Computed values

At the RPBE on PBEsol geometries level, substitutional Si on the Ta site at the 1/2⟨111⟩ 71° mixed dislocation in cubic Ta (Im3̄m) (Burgers vector b = 1/2⟨111⟩, ξ = ⟨111⟩, glide on (110), linear defect density of 1 per 8.5 Å) (remark: the same calculation in r2SCAN missed its lab check) shows a defect–dislocation binding energy, positive for attraction of 1.16 eV.
At the r2SCAN+rVV10//rev-vdW-DF2 level, the reaction Cu(acac)2* → Cu(acac)* + acac* on Al-terminated θ-CuAl2(001) precovered with 1.1 acac per nm² (1.83 nm² cell, acac: acetylacetonate) (remark: the same calculation in rev-vdW-DF2 missed its lab check on clean surfaces' barriers; it may split as it lands; the saddle has no imaginary mode on a rigid slab) shows an activation energy from the adsorbed reactant of 0.21 eV.
According to binary-encounter-Bethe (BEB) theory on G0W0 levels//ωB97X-D3(BJ), gaseous n-C6H14 (name: hexane) (remark: not checked against measurements) has a total electron ionization cross section at 12 eV of 0.104 Å², a total electron ionization cross section at 15 eV of 1.84 Å², a total electron ionization cross section at 20 eV of 5.96 Å², a total electron ionization cross section at 30 eV of 12.1 Å², a total electron ionization cross section at 50 eV of 16.9 Å² and a total electron ionization cross section at 70 eV of 17.9 Å².
At the HSE06//r2SCAN+rVV10 level, the removal of one surface atom as GaBr3(g) on initially clean GaAs(110) with 6.7 adsorbed HBr molecules per nm² (A = 1.35 nm² per surface cell) (remark: not checked against measurements; a rebuilt layer, which a real surface needn't reach; an upper bound) shows an energy cost of removal at the easiest site found, with any ligands abstracted from the surface of 1.77 eV.
At the ωB97M-V/C-PCM//B3LYP-D4 with no outer waters and a literature proton hydration energy level, the aqueous acid–base equilibrium [B(C₂O₄)(OH)(H₂O)] ⇌ H⁺ + [B(C₂O₄)(OH)₂]⁻ (ligand, in any protonation state: oxalate) (remark: the same calculation in ωB97M-V/SMD missed its lab check) shows a pK_a at 25 °C of -9.1.
At the r2SCAN-D4//ωB97X-D3(BJ) level, Cr(CO)₄(N₂)⁻ formation from gaseous Cr(CO)₅(N₂) by electron-induced dipolar dissociation with loss of CO⁺ (remark: not checked against measurements) shows a 0 K thermochemical threshold energy of 13.37 eV.
According to HSE06 (partly with r2SCAN force constants) + T-matrix and Boltzmann transport, lithium incorporated on the carbon sublattice (LiC) in 3C-SiC (F4̄3m) (net charge +1, 2 unpaired e⁻, Li relaxes off-site to a V-Li_i-like complex, 1E20 defects/cc, no scattering by free electrons or holes) (remark: the same calculation in r2SCAN missed its lab check on dopants that give free carriers; the defect's scattering is probably a little low; leaves out scattering by the defect's spin or reorientation; may not be converged in the phonon mesh; from a small supercell, whose images affect the defect strongly; rough, as a distortion around the defect is nearly unstable) has a LTC at 300 K with a 20 nm boundary MFP of 27.1 W m-1 K-1, a LTC at 300 K with a 100 nm boundary MFP of 51.4 W m-1 K-1 and a LTC at 300 K with a 1000 nm boundary MFP of 67.9 W m-1 K-1.
According to HSE06 hybrid DFT, zinc incorporated on the gallium sublattice neighboring the fluorine interstitial (Zn(Ga)–Fᵢ) in GaN (lowest-energy structure taken separately for each charge) (remark: not checked against measurements) has a formation energy change ΔE_form of the defect in charge state 0 for a -1.5% hydrostatic change in cell volume of 222 meV, a formation energy change ΔE_form of the defect in charge state 0 for a +1.5% hydrostatic change in cell volume of -217 meV, an E_form(ε_biax = -2%) − E_form(ε_biax = 0), (001) plane, q = 0 of 521 meV, an E_form(ε_biax = +2%) − E_form(ε_biax = 0), (001) plane, q = 0 of -530 meV, an E_form(ε = -1%) − E_form(ε = 0), uniaxial σ ∥ [100], q = 0, lowest-energy orientation of 33 meV and an E_form(ε = +1%) − E_form(ε = 0), uniaxial σ ∥ [100], q = 0, lowest-energy orientation of -140 meV.
At the r2SCAN on HSE06 geometries level, Al on La's site next to Zr on La's site in hexagonal La2O3 (P-3m1) (charge 0, spin 1/2, about Cs symmetry, nucleus: Zr with 5 O at 2.05 to 2.34 Å and 1 Al at 3.12 Å, part of the defect and with the most spin) (remark: hardly checked against measurements for such a metal; this charge is never the stable one; the orbital term is left out, and may be large; the isotropic part lacks core polarization; in a test radical the isotropic part was over 25% off the all-electron value) shows a ⁹¹Zr dipolar hyperfine term T (A∥ = a_iso + 2T) of -3.57 MHz.
According to r2SCAN on r2SCAN+rVV10 geometries, a surface O atom (bonded to H and Al; accepting an H bond from N, donating an H bond to O; level with the adsorbate-free surface's top heavy atom) beside reacted NH3 (turned into NH4 (with H from the slab, with no bond to the surface)) on AlN(0001) with 75% OH and 25% H₂O on the top-layer Al sites (θ = 1.00 nm⁻²) (remark: the slab has an unscreened polarization field; the surface is metastable, as it has a lower form; other products may be lower) has a ground-state Bader charge of O of -1.48 e and a Bader charge of O with the core hole (hole charge included) of -0.87 e.
At the r2SCAN meta-GGA level, Bi on W's site in amorphous W39Si23N38 (mean over sites) (remark: a learned potential made the glass) shows a QTAIM charge of Bi of 0.52 e, a Bader region volume of the Bi atom of 19.9 Å^3, a magnetic moment of the bismuth atom, m(Bi) of 0 μ_B and a d_min(Bi–X), X = any neighbouring atom of 2.38 Å.
At the r2SCAN meta-GGA level, InN (space group P6_3mc) doped with 8.9×10²⁰ cm⁻³ of Se replacing 2.78% of the N atoms (periodic dopants in the neutral charge state, lattice vectors of the r2SCAN-relaxed undoped host, spin-orbit effects omitted) (remark: not checked against measurements) shows a free-electron-to-donor ratio n/N_D of 1.
According to LAK on r2SCAN geometries, an O atom (bonded to 3 In; 2.96 Å from the defect) at interstitial H (charge -1; as H on metal; nearest metals In at 1.8 Å, In at 1.9 Å, Zn at 2.8 Å, Ga at 2.9 Å and Zn at 3.2 Å) in amorphous In-Ga-Zn oxide (In:Ga:Zn = 5:1:3) (remark: such values missed their lab check; a learned potential made the glass; usually not the lowest form at this charge; the sign means little, as η is near 1) has a ¹⁷O QCC (C_Q) of 4.70 MHz.
At the r2SCAN with half a core hole level, an O atom (of a hydroxyl; neighbours Ga at 1.92 Å (which has 4 O), Ga at 1.95 Å (5 O); H at 0.993 Å; 0.99 Å from the defect) at interstitial H (charge +1; as a hydroxyl; nearest metals Ga at 2.3 Å, Ga at 2.4 Å, Ga at 2.7 Å, Ga at 2.9 Å and Ga at 3.0 Å) in amorphous Ga-Zn mixed oxide with a molar Ga-to-Zn ratio of 5:1 (remark: such values missed their lab check; a learned potential made the glass) shows an O K-edge absorption onset shift relative to the same atom without the defect of 1.68 eV and an O K-edge XANES centroid shift (same atom, with defect minus without) of 1.38 eV.
According to optB88-vdW//rev-vdW-DF2, ZrCl₄* + AlCl₂* → AlCl₃* + ZrCl₃* on the Al-terminated (110) surface of D0₂₃ ZrAl₃ (remark: this method puts whole depositions too far uphill) has a ΔE_r (each adsorbed species calculated separately) of 0.48 eV.
According to RPBE on r2SCAN geometries, beryllium incorporated on the titanium sublattice (BeTi) in cubic TiC (Fm3̄m) (element-rich limits at μ_i = μ_i(pure element) or where a vacancy formation energy reaches zero, other compounds neglected) (remark: not checked against measurements) has a solution energy of Be under Ti-rich conditions, relative to bulk Be of 3.37 eV and a solution energy of Be under C-rich conditions, relative to bulk Be of 2.87 eV.